Formula & Space group & Theory & Average volume per atom [Å³/atom] \\
\hline
TaW2Nb & No. 216 & PBEsol & 16.4 \\